DFT results

| crystal | case | functional | remark | result |
|---|---|---|---|---|
| amine-functionalized monoclinic HfO2(001) bearing 3.8 bridging NH2 and 3.8 bridging OH groups per square nanometer | reaction O-H* + HfCl4 → O-HfCl3* + HCl at a full inhibitor layer of butanethiol (bound by BuSH + NH2* → C4H9S* + NH3; 3.8 per nm²), surface cell area 1.06 nm², p = 10 Pa | transition-state theory on r²SCAN+rVV10 | not checked against measurements; from a constrained structure, not a true saddle; the slab has a lower form; the top is only an upper limit; the top may be a constrained point on the way into the layer; with estimated vibrations | log₁₀ of the Arrhenius prefactor for the surface reaction starting from the adsorbed state, in s⁻¹, at 250 °C 11.8; log10 k_fwd (k_fwd in s⁻¹, adsorbed reactant) at 250 °C 6.8; lg of the reactive collision probability at the surface at 250 °C -7.4 |
| pristine W(110) | reaction [C7H5O2]* + Hf(NMe2)4 → NMe2* + [C7H5O2]Hf(NMe2)3* (Hf(NMe2)4 = tetrakis(dimethylamido)hafnium) at a full inhibitor layer of benzoic acid (bound by PhCOOH → C7H5O2* + ½ H2; 2.0 per nm²), 1.48 nm² supercell | r²SCAN+rVV10 | - | length of the reacting Hf–O bond in the transition-state structure 2.16 Å; length of the reacting Hf–N bond in the transition-state structure 2.61 Å; length of the reacting N–W bond in the transition-state structure 2.57 Å |
| methyl-terminated amorphous SiO2 with residual OH (2.8 Si-CH3 and 1.4 OH per nm²), a model of SiOCH | reaction O-H* + AlHMe2 → O-AlHMe* + CH4 (AlHMe2 = hydridodimethylaluminium) at a full inhibitor layer of (dimethylamino)trimethylsilane (bound by SiMe3(NMe2) + H* → SiC3H9* + C2H7N; 0.7 per nm²), 1.45 nm² supercell | ωB97M-V//r²SCAN+rVV10 | not checked against measurements; one patch of a glass that a learned potential made; the slab may have a lower form | transition-state energy referenced to the reactants at infinite separation 0.68 eV; activation barrier relative to the adsorbed state 1.59 eV; inhibitor-induced shift in transition-state energy (inhibited minus uninhibited surface, each at its best site) 1.13 eV; ΔE, separated reactants → adsorbed products -1.62 eV; overall reaction energy, separated reactants to separated products -1.24 eV |
| TiN(111), with a full layer of O in the places of the next N, and H on one O in three, carrying the product of Ru(chd)(CO)3 → Ru(chd)(CO)2* + CO | reaction Ru(chd)(CO)2* + H2 → RuH(chd)(CO)2* + H* (with that H on an atom that held the fragment), 0.93 nm² supercell | optB88-vdW//r²SCAN+rVV10 | not checked against measurements | activation barrier relative to the adsorbed state 0.56 eV; transition-state energy referenced to the reactants at infinite separation 0.41 eV; largest E_a from a path minimum 0.52 eV |
| pristine Cu(111) | HfCl4 adsorbed on a full inhibitor layer of p-toluidine (bound by toluidine → C7H8N* + ½ H2; 4.0 per nm²), less one molecule per cell,, surface cell area 1.48 nm², p = 10 Pa | transition-state theory on optB88-vdW//r²SCAN+rVV10 | not checked against measurements; it binds more strongly between the inhibitors; with estimated vibrations | log10(equilibrium coverage) of the molecularly adsorbed species at 250 °C, as a fraction of sites and with reactions neglected -7.2 |
| amorphous Al2O3 carrying chemisorbed O-Mo(PhEt)(PhEt·H)* (from Mo(PhEt)2 + O-H*, H added to one PhEt), 7.2 OH per nm² | reaction Mo(PhEt)(PhEt·H)* + H2 → Mo(PhEt·H)(H2)* + PhEt, 2.22 nm² supercell | HSE06-D3(BJ)//r²SCAN+rVV10 | not checked against measurements; a lower path may exist; one patch of a glass that a learned potential made; the slab has a lower form | activation barrier relative to the adsorbed state 1.18 eV; transition-state energy referenced to the reactants at infinite separation 1.10 eV |
| 2×1 reconstruction of Si(100) with one NH2 and one H coadsorbed on each dimer and NH2 at the same end of every dimer in a row | reaction Mo(CO)6 → MoC6O6(NH2)* (in which the surface's Si-N bond parts, with what it took from the surface in brackets), 1.18 nm² supercell | rev-vdW-DF2//r²SCAN+rVV10 | not checked against measurements | E(adsorbed products) − E(separated reactants), with the surface annealed -0.15 eV |
| pristine Ru(0001) | reaction HfCl4 → HfCl3* + Cl* at a full inhibitor layer of (dimethylamino)dimethyl(3,3,3-trifluoropropyl)silane (bound by SiMe2(C2H4CF3)(NMe2) → SiC7H15NF3* + ½ H2; 1.9 per nm²), less one molecule per cell,, surface cell area 1.57 nm², p = 10 Pa | transition-state theory on r²SCAN+rVV10 | not checked against measurements; an unconfirmed saddle; the inhibitors move aside, over an unknown barrier; with estimated vibrations | Arrhenius activation energy referenced to the adsorbed state at 250 °C 0.46 eV; log₁₀ of the Arrhenius prefactor for the surface reaction starting from the adsorbed state, in s⁻¹, at 250 °C 13.1; log10 k_fwd (k_fwd in s⁻¹, adsorbed reactant) at 250 °C 8.7; log k_b (base 10, backward reaction, s⁻¹) at 250 °C 8.9; log10 of the gross forward rate per site in s⁻¹ at 250 °C, not corrected for the reverse reaction 4.1 |
| amorphous Si3N4 with 4.3 NH2 and 4.3 NH per nm², carrying the product of CoCp(CO)2 → Co(C5H5)(CO)* + CO | reaction Co(C5H5)(CO)* + H2 → CoH(C5H5)(CO)* + H* (with that H on an atom that held the fragment), 1.16 nm² supercell | r²SCAN+rVV10 | not checked against measurements; a spin crossing wasn't calculated; from a constrained structure, not a true saddle; its edge-sharing tetrahedra may be unusually reactive; its electronic state is in doubt; one patch of a glass that a learned potential made; the precursor's own reaction is doubtful; the slab has a lower form | activation barrier relative to the adsorbed state 0.38 eV; transition-state energy referenced to the reactants at infinite separation 0.27 eV |
| m-ZrO2(-111) hydroxylated with 4.5 bridging OH nm⁻² | (1,3-cyclohexadiene)(p-cymene)ruthenium adsorbed, surface cell area 1.33 nm², p = 10 Pa | transition-state theory on rev-vdW-DF2//r²SCAN+rVV10 | not checked against measurements | log10(equilibrium coverage) of the molecularly adsorbed species at 250 °C, as a fraction of sites and with reactions neglected -6.6 |
| pristine cubic TaN(100), distorted | inhibitor layer of aniline (bound by aniline → C6H6N* + ½ H2), 1.54 nm² supercell | RPBE//r²SCAN+rVV10 | r2SCAN+rVV10 missed its lab check on layers' densities and losses; its electronic state is in doubt | incremental reaction energy per molecule from 0 to 0.6 molecules per nm² -0.54 eV |
| clean TiSi2(001) with the C54 structure | H2 adsorbed on a full inhibitor layer of 3-hexyne (bound by hexyne → C6H9* + H*; 2.6 per nm²), 1.57 nm² supercell | r²SCAN+rVV10 | the slab has a lower form | d_min(H_molecule–Ti_surface) 1.93 Å; maximum H-H bond elongation in the molecule upon adsorption 9 %; net QTAIM (Bader) charge of the adsorbed species -0.14 e |
| bare Ge(100), with buckled dimers (p(2×2)) | reaction Ge2H6 → GeH3* + GeH3*, 1.28 nm² cell, gas at 10 Pa | transition-state theory on r²SCAN+rVV10 | this method missed its lab check on sticking probabilities; a lower path may exist; an approximate top, which may be no true saddle | Arrhenius activation energy referenced to the adsorbed state at 250 °C 0.56 eV; log₁₀ of the Arrhenius prefactor for the surface reaction starting from the adsorbed state, in s⁻¹, at 250 °C 12.2; log10 k_fwd (k_fwd in s⁻¹, adsorbed reactant) at 250 °C 6.8; log k_b (base 10, backward reaction, s⁻¹) at 250 °C -7.1; lg of the reactive collision probability at the surface at 250 °C -4.1 |
| pristine Ir(111) | reaction [C4H9S]* + MoO2Cl2 → Cl* + [C4H9S]MoO2Cl at a full inhibitor layer of butanethiol (bound by BuSH → C4H9S* + ½ H2; 5.7 per nm²), less one molecule per cell,, surface cell area 1.59 nm², p = 10 Pa | transition-state theory on r²SCAN+rVV10 | not checked against measurements; from a constrained structure, not a true saddle; the adsorbed precursor is ionized, so this holds only at about one per cell; the products lie above the transition state; the top may be a constrained point on the way into the layer; with estimated vibrations | log₁₀ of the Arrhenius prefactor for the surface reaction starting from the adsorbed state, in s⁻¹, at 400 °C 12.2; log10 k_fwd (k_fwd in s⁻¹, adsorbed reactant) at 400 °C 7.2 |
| amorphous Ta2O5 with 4.7 OH per nm² | reaction [C2H3O2]* + MoCl5 → Cl* + [C2H3O2]MoCl4* at a full inhibitor layer of acetic acid (bound by AcOH + OH* → C2H3O2* + H2O; 3.9 per nm²), 1.27 nm² cell, gas at 10 Pa | transition-state theory on r²SCAN+rVV10 | not checked against measurements; from a constrained structure, not a true saddle; in the adsorbed product the ligand only bridges to the surface; one patch of a glass that a learned potential made; other bonds change too; the product can fall back, so it assumes a further step that takes 1 s; the slab has a lower form; with estimated vibrations | log10 of net reaction events per site per second at 250 °C, disregarding competing reactions 0.5; log10 of net reaction events per site per second at 400 °C, disregarding competing reactions -2.5 |
| hydrogen-terminated 4H-SiC(0001) surface with one H bonded to each topmost Si | reaction Si-H* + Hf(NEtMe)4 → Si-Hf(NEtMe)3* + HNEtMe (Hf(NEtMe)4 = tetrakis(ethylmethylamido)hafnium), surface cell area 1.56 nm², p = 10 Pa | transition-state theory on rev-vdW-DF2//r²SCAN+rVV10 | this method missed its lab check on sticking probabilities; a lower path may exist; on the hexagonally stacked one of this polytype's two terraces; the saddle may be that of another motion | log10 of net reaction events per site per second at 150 °C, disregarding competing reactions -20.1; log10 of net reaction events per site per second at 250 °C, disregarding competing reactions -17.2; log10 of net reaction events per site per second at 350 °C, disregarding competing reactions -15.3; log10 of net reaction events per site per second at 450 °C, disregarding competing reactions -13.8 |